First-principles data

According to DFT-r2SCAN, a Ga atom (bonded to 5 O; 3.05 Å from the defect) at an O vacancy (charge +2; the missing O was bonded to 4 Ga; nearest metals Ga at 2.2 Å, Ga at 2.3 Å, Ga at 3.1 Å, Ga at 3.1 Å and Ga at 3.1 Å) in amorphous indium gallium oxide with an atomic In:Ga ratio of 1:5 (remark: not checked against measurements; a learned potential made the glass; includes a lasting rearrangement of the glass; without the cell's charged background, about 0.2 eV higher per unit of positive charge; with the core hole its sign may differ) has an initial-state Ga 1s binding-energy shift (relative to its element's mean in the defect-free film) of 0.06 eV and an initial-state Ga 1s binding-energy shift (relative to the same atom without the defect) of 0.37 eV.
According to DFT-r2SCAN, a Ga atom (with a share of the trapped electrons; neighbours O at 1.87, 1.94 and 1.98 Å; nearest metal Ga at 2.43 Å; 1.41 Å from the defect) at an O vacancy (charge 0; the missing O was bonded to 3 Ga; nearest metals Ga at 1.4 Å, Ga at 1.6 Å, Ga at 2.3 Å, Ga at 3.1 Å and Ga at 3.6 Å) in amorphous Ga2O3 (remark: not checked against measurements; a learned potential made the glass; with the core hole its sign may differ) has an initial-state Ga 1s binding-energy shift (relative to its element's mean in the defect-free film) of 0.40 eV and an initial-state Ga 1s binding-energy shift (relative to the same atom without the defect) of 0.29 eV.
According to DFT-r2SCAN, a Ga atom (bonded to 4 O; 2.79 Å from the defect) at an O vacancy (charge +2; the missing O was bonded to 1 In and 2 Ga; nearest metals Ga at 2.1 Å, In at 2.2 Å, Ga at 2.6 Å, Ga at 2.8 Å and In at 3.6 Å) in amorphous indium gallium oxide with an atomic In:Ga ratio of 2:1 (remark: not checked against measurements; a learned potential made the glass; includes a lasting rearrangement of the glass; without the cell's charged background, about 0.2 eV higher per unit of positive charge; with the core hole its sign may differ) has an initial-state Ga 1s binding-energy shift (relative to its element's mean in the defect-free film) of -0.03 eV and an initial-state Ga 1s binding-energy shift (relative to the same atom without the defect) of -0.12 eV.
According to DFT-r2SCAN, a Ga atom (with a share of the trapped electrons; neighbours O at 1.89, 1.93 and 1.94 Å; nearest metal Zn at 2.36 Å; 2.61 Å from the defect) at interstitial H (charge -1; as a hydroxyl; nearest metals Zn at 2.4 Å, Ga at 2.4 Å, Ga at 2.6 Å, Ga at 2.8 Å and Zn at 3.1 Å) in amorphous mixed oxide of indium, gallium and zinc in the atomic proportions 1:3:6 (remark: not checked against measurements; a learned potential made the glass; metals trap two of the electrons, and in HSE06 such forms are almost never as stable as charge +1; without the cell's charged background, about 0.2 eV higher per unit of positive charge; with the core hole its sign may differ) has an initial-state Ga 1s binding-energy shift (relative to its element's mean in the defect-free film) of -0.11 eV and an initial-state Ga 1s binding-energy shift (relative to the same atom without the defect) of -0.62 eV.
According to DFT-r2SCAN, a Ga atom (neighbours O at 1.81, 1.83, 1.85 and 1.87 Å; nearest metal Ga at 2.95 Å; 2.35 Å from the defect) at interstitial H (charge +1; as a hydroxyl; nearest metals Ga at 2.3 Å, Ga at 2.4 Å, Ga at 2.7 Å, Ga at 2.8 Å and In at 2.9 Å) in amorphous indium gallium oxide with an atomic In:Ga ratio of 1:1 (remark: not checked against measurements; a learned potential made the glass; without the cell's charged background, about 0.2 eV higher per unit of positive charge; with the core hole its sign may differ) has an initial-state Ga 1s binding-energy shift (relative to its element's mean in the defect-free film) of 0.62 eV and an initial-state Ga 1s binding-energy shift (relative to the same atom without the defect) of 0.69 eV.
At the DFT-r2SCAN level, a Ga atom (neighbours O at 1.85, 1.88, 1.89 and 1.91 Å; nearest metal Zn at 2.93 Å; 2.15 Å from the defect) at an O vacancy (charge +2; the missing O was bonded to 1 In and 2 Ga; nearest metals Ga at 1.9 Å, In at 2.0 Å, Ga at 2.2 Å, In at 2.9 Å and Ga at 3.6 Å) in amorphous mixed oxide of indium, gallium and zinc in the atomic proportions 2:3:1 (remark: not checked against measurements; a learned potential made the glass; includes a lasting rearrangement of the glass; without the cell's charged background, about 0.2 eV higher per unit of positive charge; with the core hole its sign may differ) shows an initial-state Ga 1s binding-energy shift (relative to its element's mean in the defect-free film) of 0.47 eV and an initial-state Ga 1s binding-energy shift (relative to the same atom without the defect) of 0.49 eV.
According to DFT-r2SCAN, a Ga atom (bonded to 5 O; 3.26 Å from the defect) at an O vacancy with one H 6.8 Å away (charge +1; as H on metal; the missing O was bonded to 2 In, 1 Ga and 1 Zn; the metals nearest to the vacant site are Zn at 1.9 Å, In at 1.9 Å, Ga at 2.3 Å, In at 2.5 Å and In at 3.4 Å) in amorphous mixed oxide of indium, gallium and zinc in the atomic proportions 3:2:1 (remark: not checked against measurements; a learned potential made the glass; includes a lasting rearrangement of the glass; without the cell's charged background, about 0.2 eV higher per unit of positive charge; with the core hole its sign may differ) has an initial-state Ga 1s binding-energy shift (relative to its element's mean in the defect-free film) of 0.60 eV and an initial-state Ga 1s binding-energy shift (relative to the same atom without the defect) of 0.33 eV.
According to DFT-r2SCAN, a Ga atom (bonded to 4 O; 3.61 Å from the defect) at an O vacancy (charge +2; the missing O was bonded to 4 Zn; nearest metals Zn at 1.6 Å, Zn at 1.9 Å, Zn at 2.2 Å, Zn at 2.5 Å and Zn at 3.1 Å) in amorphous gallium zinc oxide with an atomic Ga:Zn ratio of 1:5 (remark: not checked against measurements; a learned potential made the glass; includes a lasting rearrangement of the glass; without the cell's charged background, about 0.2 eV higher per unit of positive charge; with the core hole its sign may differ) has an initial-state Ga 1s binding-energy shift (relative to its element's mean in the defect-free film) of -0.39 eV and an initial-state Ga 1s binding-energy shift (relative to the same atom without the defect) of -0.28 eV.
According to DFT-r2SCAN, a Ga atom (bonded to 5 O; 2.92 Å from the defect) at an O vacancy holding one H (charge +1; as H on metal; the missing O was bonded to 2 Ga; nearest metals Ga at 1.8 Å, Ga at 2.4 Å, Zn at 2.7 Å, Ga at 2.9 Å and Zn at 3.0 Å) in amorphous mixed oxide of indium, gallium and zinc in the atomic proportions 1:4:1 (remark: not checked against measurements; a learned potential made the glass; without the cell's charged background, about 0.2 eV higher per unit of positive charge; with the core hole its sign may differ) has an initial-state Ga 1s binding-energy shift (relative to its element's mean in the defect-free film) of 0.04 eV and an initial-state Ga 1s binding-energy shift (relative to the same atom without the defect) of 0.00 eV.
At the DFT-r2SCAN level, a Ga atom (bonded to 4 O; 3.04 Å from the defect) at an O vacancy (charge +2; the missing O was bonded to 2 Ga and 1 Zn; nearest metals Zn at 2.1 Å, Ga at 2.3 Å, Ga at 2.9 Å, Ga at 3.0 Å and Zn at 3.7 Å) in amorphous In-Ga-Zn oxide (In:Ga:Zn = 1:2:1) (remark: not checked against measurements; a learned potential made the glass; without the cell's charged background, about 0.2 eV higher per unit of positive charge; with the core hole its sign may differ) shows an initial-state Ga 1s binding-energy shift (relative to its element's mean in the defect-free film) of 0.40 eV and an initial-state Ga 1s binding-energy shift (relative to the same atom without the defect) of 0.37 eV.
At the DFT-r2SCAN level, a Ga atom (with a share of the trapped electrons; neighbours O at 1.84, 1.84 and 1.99 Å; nearest metal In at 2.54 Å; 4.52 Å from the defect) at interstitial H (charge -1; as a hydroxyl; nearest metals Ga at 2.5 Å, In at 2.7 Å, Ga at 3.1 Å, In at 3.2 Å and Ga at 3.2 Å) in amorphous indium gallium oxide with an atomic In:Ga ratio of 1:2 (remark: not checked against measurements; a learned potential made the glass; the structure isn't a minimum in HSE06; metals trap two of the electrons, and in HSE06 such forms are almost never as stable as charge +1; includes a lasting rearrangement of the glass; without the cell's charged background, about 0.2 eV higher per unit of positive charge; with the core hole its sign may differ) shows an initial-state Ga 1s binding-energy shift (relative to its element's mean in the defect-free film) of 0.00 eV and an initial-state Ga 1s binding-energy shift (relative to the same atom without the defect) of 0.12 eV.
According to DFT-r2SCAN, a Ga atom (bonded to 4 O; 2.53 Å from the defect) at interstitial H (charge -1; as H on metal; nearest metals Ga at 1.5 Å, Zn at 2.1 Å, Ga at 2.5 Å, Ga at 2.8 Å and Ga at 2.9 Å) in amorphous gallium zinc oxide with an atomic Ga:Zn ratio of 5:1 (remark: not checked against measurements; a learned potential made the glass; usually not the lowest form at this charge; without the cell's charged background, about 0.2 eV higher per unit of positive charge; with the core hole its sign may differ) has an initial-state Ga 1s binding-energy shift (relative to its element's mean in the defect-free film) of -0.14 eV and an initial-state Ga 1s binding-energy shift (relative to the same atom without the defect) of 0.14 eV.